| compound | space group | case | functional | remark | result |
|---|---|---|---|---|---|
| rock salt TlCl | Fm-3m | -1% biaxial strain in the (110) plane | PET-OMat-S (machine-learned potential) | - | energy relative to the unstrained cell 0.588 meV/atom; mean in-plane stress, positive in tension -0.282 GPa |
| Heusler TiCo2Sn | Fm-3m | -1.5% biaxial strain in the (110) plane | MACE-MPA-0 (machine-learned potential) | - | energy relative to the unstrained cell 5.777 meV/atom; mean in-plane stress, positive in tension -4.599 GPa |
| MgScAl₆ | P4/mmm | +1% biaxial strain in the (001) plane | MS-B86bl | doubtful | energy relative to the unstrained cell 2.575 meV/atom |
| FeCu₃C₆N₆ | P-31m | -1.5% biaxial strain in the (11-20) plane, other dimensions held | PET-OMat-S (machine-learned potential) | - | energy relative to the unstrained cell 3.668 meV/atom; mean in-plane stress, positive in tension -2.175 GPa |
| Ga₇AlTe₃Se₅ | P3m1 | -1.5% biaxial strain in the (0001) plane | MACE-MPA-0+D3(BJ) (machine-learned potential) | - | energy relative to the unstrained cell 3.165 meV/atom; mean in-plane stress, positive in tension -1.296 GPa |
| LaAu₂Li₂ | I4/mmm | -1.6% biaxial strain in the (001) plane | CHGNet 0.3.0 (machine-learned potential) | - | energy relative to the unstrained cell 1.863 meV/atom; mean in-plane stress, positive in tension -0.872 GPa |
| CoPt₃Al₁₂ | P4/mmm | -2.25% biaxial strain in the (001) plane, other dimensions held | r2SCAN | doubtful | energy relative to the unstrained cell 16.79 meV/atom |
| beta-InSe | P63/mmc | +1.2% shear strain between [1-100] and [11-20] | r²SCAN+D3(BJ) | - | energy relative to the unstrained cell 0.312 meV/atom; shear stress 0.282 GPa |